Calculated properties

According to HISS, a single oxygen vacancy flanked by 2 N that substitute for 2 O, near the interface of amorphous HfO$_2$ on amorphous In$_2$O$_3$ (depth in a-HfO$_2$ = 1.0 Å, relative to interface 1) (remark: one site in one model; one charge is only metastable; involves a charge at which two N have bonded as N2 or its anion; the defect moves or rebonds away from this site; includes a wider rearrangement of the stack; an unsure charge correction; its depth differs with its charge; the same calculation in HSE06 missed its lab check) has a transition level above valence band of amorphous In2O3 (+5/+2) of 3.29 eV.